Computed values

When Cd3HgSe3Te (P3m1, no. 156) is calculated with GGA-PBEsol (remark: without LO-TO splitting), the highest-frequency Γ mode without LO–TO splitting is 186 cm⁻¹.
We ran rev-vdW-DF2 on GeS (R3m, no. 160) ((0001) in-plane biaxial strain of -2%) (remark: without LO-TO splitting) and found that its highest-frequency Γ mode without LO–TO splitting is 220 cm⁻¹.
We ran GGA-PBEsol on Zr2CTe (P6_3/mmc, no. 194) (remark: without LO-TO splitting) and found that its highest-frequency Γ mode without LO–TO splitting is 531 cm⁻¹.
When NaAsSSe (R3m) (on the lattice of NaSbSSe) is calculated with GGA-PBE (remark: without LO-TO splitting), the highest-frequency Γ mode without LO–TO splitting is 217 cm⁻¹.
When TaNbP2 (P3m1, no. 156) is calculated with PET-MAD-S 1.6 (machine-learned potential) (remark: without LO-TO splitting), the highest-frequency Γ mode without LO–TO splitting is 445 cm⁻¹.
When YSc2GaN4 (I4/mmm, no. 139) (cell parameters taken from YSc2InN4) is calculated with PET-OMat-S (machine-learned potential) (remark: without LO-TO splitting), the highest-frequency Γ mode without LO–TO splitting is 472 cm⁻¹.
When In2AlP3 (P3m1, no. 156) (cell parameters taken from In2AlAs3) is calculated with r²SCAN (remark: without LO-TO splitting), the highest-frequency Γ mode without LO–TO splitting is 385 cm⁻¹.
When W8CoCuSi2 (P422, no. 89) is calculated with SevenNet-0 (machine-learned potential) (remark: without LO-TO splitting), the highest-frequency Γ mode without LO–TO splitting is 466 cm⁻¹.
We ran r²SCAN+rVV10 on CdI2-type SnSe2 (remark: without LO-TO splitting) and found that its highest-frequency Γ mode without LO–TO splitting is 250 cm⁻¹.
When LaScO3 (P3m1, no. 156) is calculated with SevenNet-0 (machine-learned potential) (remark: without LO-TO splitting), the highest-frequency Γ mode without LO–TO splitting is 589 cm⁻¹.
We ran PET-OMat-S (machine-learned potential) on cubic Laves phase LuAl2 (Fd-3m) (remark: without LO-TO splitting) and found that its highest-frequency Γ mode without LO–TO splitting is 412 cm⁻¹.
When BaB6 (Pm-3m, no. 221) ((110) in-plane biaxial strain of -3.6%) is calculated with PBE+D3(BJ) (remark: without LO-TO splitting), the highest-frequency Γ mode without LO–TO splitting is 1228 cm⁻¹.
We ran MACE-MPA-0 (machine-learned potential) on SnWO5 (I4mm, no. 107) (remark: without LO-TO splitting) and found that its highest-frequency Γ mode without LO–TO splitting is 929 cm⁻¹.
When Ga4Se3Te3 (C2, no. 5) is calculated with PET-OMAD-S (machine-learned potential) (remark: without LO-TO splitting), the highest-frequency Γ mode without LO–TO splitting is 245 cm⁻¹.
We ran PET-OMAD-S (machine-learned potential) on Pb4SSeTe2 (Pmm2) (remark: without LO-TO splitting) and found that its highest-frequency Γ mode without LO–TO splitting is 165 cm⁻¹.
When Ca3SiSe (Imma, no. 74) ((001) in-plane biaxial strain of -1%) is calculated with GGA-PBEsol (remark: without LO-TO splitting), the highest-frequency Γ mode without LO–TO splitting is 291 cm⁻¹.